{"compound": "PdPtS2", "space_group": "Pmmm, No. 47", "system": "hole transport", "method": "r2SCAN with spin–orbit coupling", "remark": "The undoped crystal's own electrons and holes change the coefficient by 10 μV/K or more up to 10¹⁹ per cm³ at 300 K, up to 10²⁰ at 600 K and up to 10²⁰ at 900 K, and the second set's often at heavier doping and lower temperature too. Those values hang on the gap, and on giving electrons and holes the same relaxation time. r2SCAN usually makes a gap too narrow. HSE06 gives these bands a gap of 0.96 eV", "peak τ-scaled power factor σS²/τ at 300 K [×10¹⁰ W/(m K² s)]": 27, "peak τ-scaled power factor σS²/τ at 600 K [×10¹⁰ W/(m K² s)]": 66, "peak τ-scaled power factor σS²/τ at 900 K [×10¹⁰ W/(m K² s)]": 92}